Simulation summary

ωB97M-V/SMD//B3LYP-D4 predicts that the aqueous cleavage of the Ga-O bond of Ga(OH)F(H2O)-OGa(OH)2(H2O) (a cluster model of Ga2O3) by H3PO4 (3 further explicit waters, etchant at 1 mol/L, a path on which the metal first binds the new group) (remark: this method missed its lab check; includes the metal's uptake of water; the metal may hold too few waters; forms with a further bridge, which can be much lower, were left out) has an Eel(reactant complex) − Eel(separated reactants) of -140.9 kJ mol⁻¹, an electronic energy of the first transition state (Ga-O bond formation) relative to the separated reactants of -114.7 kJ mol⁻¹, an electronic energy of the intermediate (bond intact, new non-water ligand on the metal) relative to separated reactants of -161.5 kJ mol⁻¹, an electronic energy change from the isolated reactants to transition state 2 (Ga-O bond dissociation) of -97.5 kJ mol⁻¹ and an electronic energy of the product complex relative to the isolated reactants of -146.4 kJ mol⁻¹.

ωB97M-V/SMD//B3LYP-D4 predicts that the wet-chemical oxidation by H2O2 with added F⁻ of the Si-C bond of Si(OH)2F-CH2SiH3, a molecular cluster representing SiC or SiCO, in water (3 additional explicit water molecules, 1 M preassociated etchant, stepwise oxidation) (remark: this method missed its lab check) has an Eel(reactant complex) − Eel(separated reactants) of -53.3 kJ mol⁻¹, an electronic energy of the first transition state (Si–O bond formation with hydrogen transfer) with respect to the isolated reactants of -17.8 kJ mol⁻¹, an electronic energy of the adduct intermediate relative to the separated reactants of -23.8 kJ mol⁻¹ and an electronic energy of the product complex relative to the isolated reactants of -364.2 kJ mol⁻¹.

ωB97M-V/SMD//B3LYP-D4 predicts that the wet-etch step in which aqueous NH2OH, reacting through its O, breaks the Si-O bond of Si(OSiH3)2F-OSiH3 (cluster model for SiO2) (3 extra explicit H2O, [etchant] = 1 M, associative pathway) (remark: this method missed its lab check) has an Eel(reactant complex) − Eel(separated reactants) of -40.1 kJ mol⁻¹, an electronic energy of the first transition state (Si-O bond formation) relative to the separated reactants of -27.3 kJ mol⁻¹, an electronic energy of adduct IM1 with respect to the separated reactants of -58.8 kJ mol⁻¹, a ΔE(TS2, H transfer) relative to separated reactants of 4.7 kJ mol⁻¹, an INT2 (adduct) electronic energy relative to infinitely separated reactants of 2.1 kJ mol⁻¹ and a ΔE(TS3, Si–O cleavage) relative to isolated reactants of 5.5 kJ mol⁻¹.

ωB97M-V/SMD//B3LYP-D4 gives the aqueous cleavage of the Al-P bond of AlCl2(H2O)-PH2 (a cluster model of AlP) by water (3 further explicit waters, in pure water, hydrolysis) (remark: this method missed its lab check; includes the metal's uptake of water; the metal may hold too few waters) an Eel(reactant complex) − Eel(separated reactants) of -55.8 kJ mol⁻¹, a H-transfer TS1 electronic energy relative to the reactant asymptote of -11.1 kJ mol⁻¹, an electronic energy of the intermediate relative to the separated reactants (with the bond whole and no new group other than water on the metal) of -116.4 kJ/mol, an electronic energy change from the isolated reactants to transition state 2 (Al-P bond dissociation) of -104.6 kJ mol⁻¹ and an electronic energy of the product complex relative to the isolated reactants of -125.8 kJ mol⁻¹.

ωB97M-V/SMD//B3LYP-D4 gives the aqueous cleavage of the Ga-O bond of Ga(OH)2(H2O)-OIn(OH)2(H2O) (a cluster model of an oxide of In, Ga, Zn or Sn, such as IGZO or ITO) by oxalic acid (with 3 extra explicit water molecules and 1 M etchant, route where the new group first attaches to the metal) (remark: this method missed its lab check; includes the metal's uptake of water; the metal may hold too few waters; forms with a further bridge, which can be much lower, were left out) an Eel(reactant complex) − Eel(separated reactants) of -118.0 kJ mol⁻¹, an electronic energy of the first transition state (Ga-O bond formation) relative to the separated reactants of -109.3 kJ mol⁻¹, an electronic energy of the intermediate (bond intact, new non-water ligand on the metal) relative to separated reactants of -160.0 kJ mol⁻¹ and an electronic energy change from the isolated reactants to transition state 2 (Ga-O bond dissociation) of -91.2 kJ mol⁻¹.

ωB97M-V/SMD//B3LYP-D4 predicts that OH⁻-induced splitting of In(NH2)2(NH3)-NHIn(NH2)2(NH3) (InN model cluster) at its In–N bond under aqueous conditions (microsolvated by 3 additional H2O, c(etchant) = 1 mol/L, bond hydrolysis) (remark: this method missed its lab check; includes the metal's uptake of water; the metal may hold too few waters; forms with a further bridge, which can be much lower, were left out) has an Eel(reactant complex) − Eel(separated reactants) of -194.3 kJ mol⁻¹, a ZPE-uncorrected electronic energy of the In–N scission saddle point relative to the separated-reactant limit of -155.5 kJ mol⁻¹ and an electronic energy of the product complex relative to the isolated reactants of -179.1 kJ mol⁻¹.

ωB97M-V/SMD//B3LYP-D4 gives the Sn-N bond-breaking reaction in wet etching of an oxidized tin nitride surface (modeled as the cluster SnF3-NHSn(OH)3) by aqueous HCl (pathway with the new ligand coordinating to the metal first, 3 additional explicit waters, preformed etchant complex at 1 mol/L) (remark: this method missed its lab check; includes the metal's uptake of water; the metal may hold too few waters; forms with a further bridge, which can be much lower, were left out) an Eel(reactant complex) − Eel(separated reactants) of -249.5 kJ mol⁻¹, an electronic energy of the first transition state (Sn-Cl bond formation) relative to the separated reactants of -216.9 kJ mol⁻¹, an electronic energy of the intermediate (bond intact, new non-water ligand on the metal) relative to separated reactants of -295.5 kJ mol⁻¹ and an electronic energy of the product complex relative to the isolated reactants of -296.0 kJ mol⁻¹.

ωB97M-V/SMD//B3LYP-D4 predicts that the aqueous cleavage of the Sn-O bond of SnF3-OSi(OH)3 (a cluster model of a silicate of Sn) by water (3 further explicit waters, in pure water, hydrolysis) (remark: this method missed its lab check; includes the metal's uptake of water; the metal may hold too few waters; forms with a further bridge, which can be much lower, were left out) has an Eel(reactant complex) − Eel(separated reactants) of -198.0 kJ mol⁻¹, a ZPE-uncorrected electronic energy of the Sn–O scission saddle point relative to the separated-reactant limit of -136.3 kJ mol⁻¹ and an electronic energy of the product complex relative to the isolated reactants of -178.5 kJ mol⁻¹.

ωB97M-V/SMD//B3LYP-D4 predicts that the aqueous cleavage of the Si-C bond of SiF3-C2H5 (a cluster model of a low-k film, as made or after a plasma) by F⁻ (3 further explicit waters, etchant at 1 mol/L, associative path) (remark: this method missed its lab check) has an Eel(reactant complex) − Eel(separated reactants) of -20.8 kJ mol⁻¹, an electronic energy of the first transition state relative to the separated reactants (Si-F forms and Si-O forms) of 22.6 kJ/mol, an electronic energy of the adduct intermediate relative to the separated reactants of -56.7 kJ mol⁻¹, an electronic energy of the second transition state (Si–C bond breaking with hydrogen transfer) with respect to the isolated reactants of 53.9 kJ mol⁻¹ and an electronic energy of the product complex relative to the isolated reactants of -177.3 kJ mol⁻¹.

ωB97M-V/SMD//B3LYP-D4 gives the aqueous cleavage of the Si-O bond of Si(OH)2-O in the ring Si(OH)2O(SiH2O)3 (a cluster model of SiO2) by HO2⁻ (keeping its O-O bond) (3 extra explicit H2O, [etchant] = 1 M, associative pathway) (remark: this method missed its lab check) an Eel(reactant complex) − Eel(separated reactants) of -85.8 kJ mol⁻¹, an electronic energy of the first transition state (Si-O bond formation) relative to the separated reactants of -50.2 kJ mol⁻¹, an electronic energy of the adduct intermediate relative to the separated reactants of -80.4 kJ mol⁻¹, an electronic energy change from the isolated reactants to transition state 2 (Si-O bond dissociation) of -35.7 kJ mol⁻¹ and an electronic energy of the product complex relative to the isolated reactants of -62.5 kJ mol⁻¹.

ωB97M-V/SMD//B3LYP-D4 gives the aqueous oxidation of the Si-H bond of SiH2(GeH3)-H (a SiGe cluster model) by H2O2 with NH3 (3 additional explicit water molecules, 1 M preassociated etchant, stepwise oxidation) (remark: this method missed its lab check) an Eel(reactant complex) − Eel(separated reactants) of -22.6 kJ mol⁻¹, an electronic energy of the first transition state (Si-O bond formation) relative to the separated reactants of -0.2 kJ mol⁻¹, an electronic energy of the adduct intermediate relative to the separated reactants of -7.6 kJ mol⁻¹, a second-TS electronic energy referenced to the separated reactants, H-O forms, Si-H breaks and O-O breaks of 58.2 kJ mol⁻¹ and an electronic energy of the product complex relative to the isolated reactants of -448.8 kJ mol⁻¹.

ωB97M-V/SMD//B3LYP-D4 gives the aqueous oxidation of the Si-Si bond of Si(OH)-Si at a corner of a ten-atom cage cut from silicon and capped with H, as on a (111) face (a cluster model of silicon) by H2O2 with F⁻ (3 additional explicit water molecules, 1 M preassociated etchant, stepwise oxidation) (remark: this method missed its lab check) an Eel(reactant complex) − Eel(separated reactants) of -45.8 kJ mol⁻¹, an electronic energy of the first transition state (Si–O bond formation with hydrogen transfer) with respect to the isolated reactants of 2.3 kJ mol⁻¹, an electronic energy of the adduct intermediate relative to the separated reactants of -3.5 kJ mol⁻¹, an electronic energy of the second transition state relative to the separated reactants, Si-O forms, Si-Si breaks, O-O breaks and H transfer of 26.9 kJ mol⁻¹ and an electronic energy of the product complex relative to the isolated reactants of -548.2 kJ mol⁻¹.

ωB97M-V/SMD//B3LYP-D4 predicts that the aqueous cleavage of the Si-Si bond of Si(OH)3-SiH2PH2 (a cluster model of phosphorus-doped silicon) by HF2⁻ (3 further explicit waters, etchant at 1 mol/L, associative path) (remark: this method missed its lab check) has an Eel(reactant complex) − Eel(separated reactants) of -55.9 kJ mol⁻¹, an electronic energy of the first transition state (Si–F bond formation with hydrogen transfer) with respect to the isolated reactants of -20.9 kJ mol⁻¹, an electronic energy of adduct IM1 with respect to the separated reactants of -42.9 kJ mol⁻¹, a relative electronic energy of TS2 (Si–Si scission, separated reactants = 0) of -17.0 kJ mol⁻¹, an INT2 electronic energy relative to infinitely separated reactants (bond broken, new substituent on the central atom) of -33.5 kJ mol⁻¹ and a ΔEel of the H-transfer transition state TS3 vs. separated reactants of -22.4 kJ mol⁻¹.

ωB97M-V/SMD//B3LYP-D4 predicts that NH3-assisted hydrolysis of the Si–O bond of Si(OH)2–O in the cyclic cluster Si(OH)2O(SiH2O)4 modelling SiO2, in aqueous solution (3 extra explicit H2O, [etchant] = 1 M, associative pathway) (remark: this method missed its lab check) has an Eel(reactant complex) − Eel(separated reactants) of -66.3 kJ mol⁻¹, an electronic energy of the first transition state (Si–O bond formation with hydrogen transfer) with respect to the isolated reactants of -27.3 kJ mol⁻¹, an electronic energy of the adduct intermediate relative to the separated reactants of -49.5 kJ mol⁻¹, an electronic energy change from the isolated reactants to transition state 2 (Si-O bond dissociation) of -22.4 kJ mol⁻¹ and an electronic energy of the product complex relative to the isolated reactants of -54.6 kJ mol⁻¹.

ωB97M-V/SMD//B3LYP-D4 predicts that Si–O bond cleavage in Si(OSiH3)(OH)2-OSiH3 (a cluster model of SiO2) by F⁻ in aqueous solution (2 extra explicit H2O, [etchant] = 1 M, associative pathway) (remark: this method missed its lab check) has an Eel(reactant complex) − Eel(separated reactants) of -62.5 kJ mol⁻¹, an electronic energy of the first transition state (Si-F bond formation) relative to the separated reactants of -52.7 kJ mol⁻¹, an electronic energy of the adduct intermediate relative to the separated reactants of -66.7 kJ mol⁻¹, an electronic energy change from the isolated reactants to transition state 2 (Si-O bond dissociation) of -21.0 kJ mol⁻¹ and an electronic energy of the product complex relative to the isolated reactants of -48.0 kJ mol⁻¹.

ωB97M-V/SMD//B3LYP-D4 predicts that the aqueous H2O2 etch step on an oxidized Ge nitride surface (cluster GeF3-NH2, Ge-N bond broken, O-O bond kept) (3 extra explicit H2O, [etchant] = 1 M, associative pathway) (remark: this method missed its lab check) has an Eel(reactant complex) − Eel(separated reactants) of -24.8 kJ mol⁻¹, an electronic energy of adduct IM1 with respect to the separated reactants of -53.2 kJ mol⁻¹, a ΔE(TS2, H transfer) relative to separated reactants of -49.0 kJ mol⁻¹, an INT2 (adduct) electronic energy relative to infinitely separated reactants of -69.3 kJ mol⁻¹, a ΔEel of the H-transfer transition state TS3 vs. separated reactants of -58.6 kJ mol⁻¹ and a ΔE_elec of the adduct intermediate Int3 vs. separated reactants of -102.5 kJ mol⁻¹.

ωB97M-V/SMD//B3LYP-D4 gives the aqueous cleavage of the Al-N bond of AlCl2(H2O)-NHAl(OH)2(H2O) (a cluster model of AlN) by water (3 further explicit waters, in pure water, hydrolysis) (remark: this method missed its lab check; includes the metal's uptake of water; the metal may hold too few waters; forms with a further bridge, which can be much lower, were left out) an Eel(reactant complex) − Eel(separated reactants) of -92.2 kJ mol⁻¹, an electronic energy of the transition state relative to the separated reactants (Al-N breaks and H transfer) of -21.3 kJ/mol and an electronic energy of the product complex relative to the isolated reactants of -131.3 kJ mol⁻¹.

ωB97M-V/SMD//B3LYP-D4 predicts that the wet-etch step in which aqueous OH⁻ and N(CH3)4⁺ together break the Si-O bond of the SiO2 model Si(OSiH3)3-OSiH3 (with 3 extra water molecules treated explicitly, 1 mol L⁻¹ preassembled etchant, via an associative pathway) (remark: this method missed its lab check) has an Eel(reactant complex) − Eel(separated reactants) of -32.2 kJ mol⁻¹, an electronic energy of the first transition state (Si-O bond formation) relative to the separated reactants of -37.9 kJ mol⁻¹, an electronic energy of the adduct intermediate relative to the separated reactants of -104.2 kJ mol⁻¹, an electronic energy change from the isolated reactants to transition state 2 (Si-O bond dissociation) of -66.0 kJ mol⁻¹ and an electronic energy of the product complex relative to the isolated reactants of -96.1 kJ mol⁻¹.

ωB97M-V/SMD//B3LYP-D4 gives the aqueous cleavage of the Si-Si bond of SiH-Si at a corner of a ten-atom cage cut from silicon and capped with H, as on a (111) face (a cluster model of silicon) by water (helped by NH3) (extra explicit H2O: 3, etchant: 1 mol/L, pathway: direct, no adduct) (remark: this method missed its lab check) an Eel(reactant complex) − Eel(separated reactants) of -27.4 kJ mol⁻¹, an electronic energy of the first transition state relative to the separated reactants (Si-O forms, Si-Si breaks and H transfer) of 25.0 kJ/mol, an electronic energy of the intermediate (bond cleaved, new group on the center) relative to the separated reactants of 1.1 kJ mol⁻¹, a ΔE(TS2, H transfer) relative to separated reactants of 41.0 kJ mol⁻¹ and an electronic energy of the product complex relative to the isolated reactants of -66.6 kJ mol⁻¹.

ωB97M-V/SMD//B3LYP-D4 gives the wet chemical oxidation of the Ge-Si bond in SiGe (cluster model Ge(OH)F2-SiH3) by HO2⁻ in water (stepwise oxidation mechanism, 3 additional explicit waters, etchant concentration 1 mol/L) (remark: this method missed its lab check) an Eel(reactant complex) − Eel(separated reactants) of -71.9 kJ mol⁻¹, an electronic energy of the first transition structure (Ge–O formation accompanied by 2 H transfers) measured from the reactants at infinite separation of -38.2 kJ mol⁻¹, an electronic energy of adduct IM1 with respect to the separated reactants of -63.8 kJ mol⁻¹, an electronic energy of the second intermediate relative to the separated reactants (with the bond broken and nothing in its place) of -179.2 kJ/mol, an electronic energy of the third transition state relative to the separated reactants (2 Ge-O bonds form and O-O breaks) of -98.8 kJ/mol and an electronic energy of the product complex relative to the isolated reactants of -585.6 kJ mol⁻¹.

ωB97M-V/SMD//B3LYP-D4 predicts that HF2⁻-induced splitting of Si(OH)2F-OSiH3 (SiO2 model cluster) at its Si–O bond under aqueous conditions (4 extra explicit H2O, [etchant] = 1 M, associative pathway) (remark: this method missed its lab check) has an Eel(reactant complex) − Eel(separated reactants) of -51.1 kJ mol⁻¹, an electronic energy of the first transition state (Si-F bond formation) relative to the separated reactants of -43.3 kJ mol⁻¹, an electronic energy of adduct IM1 with respect to the separated reactants of -64.5 kJ mol⁻¹, a ΔE(TS2, H transfer) relative to separated reactants of -40.1 kJ mol⁻¹, an INT2 (adduct) electronic energy relative to infinitely separated reactants of -43.4 kJ mol⁻¹ and a ΔE(TS3, Si–O cleavage) relative to isolated reactants of -40.4 kJ mol⁻¹.

ωB97M-V/SMD//B3LYP-D4 gives cleavage of the Si(OH)F-Si back bond (the Si-Si bond) by aqueous OH⁻ and N(CH3)4⁺ on an edge of a ten-atom Si cluster capped with H, representing a Si(100) face (with 3 extra water molecules treated explicitly, 1 mol L⁻¹ preassembled etchant, via an associative pathway) (remark: this method missed its lab check) an Eel(reactant complex) − Eel(separated reactants) of -107.5 kJ mol⁻¹, an electronic energy of the first transition structure (Si–O formation accompanied by 2 H transfers) measured from the reactants at infinite separation of -47.4 kJ mol⁻¹, an electronic energy of adduct IM1 with respect to the separated reactants of -111.8 kJ mol⁻¹, a relative electronic energy of TS2 (Si–Si scission, separated reactants = 0) of -109.8 kJ mol⁻¹, an INT2 electronic energy relative to infinitely separated reactants (bond broken, new substituent on the central atom) of -124.3 kJ mol⁻¹ and a ΔEel of the H-transfer transition state TS3 vs. separated reactants of -102.0 kJ mol⁻¹.

ωB97M-V/SMD//B3LYP-D4 predicts that aqueous Si-C hydrolysis of low-k OSG (cluster model SiF3-CH3) (associative reaction in pure water with 6 more waters included explicitly) (remark: this method missed its lab check) has an Eel(reactant complex) − Eel(separated reactants) of -16.2 kJ mol⁻¹, an electronic energy of the first transition state (Si-O bond formation) relative to the separated reactants of -12.9 kJ mol⁻¹, an electronic energy of adduct IM1 with respect to the separated reactants of -23.9 kJ mol⁻¹, a ΔE(TS2, 2 H transfers) relative to separated reactants of -14.9 kJ mol⁻¹, an INT2 (adduct) electronic energy relative to infinitely separated reactants of -33.9 kJ mol⁻¹ and a TS3 electronic energy referenced to the free reactants (Si-C bond-breaking and H-transfer step) of 94.5 kJ mol⁻¹.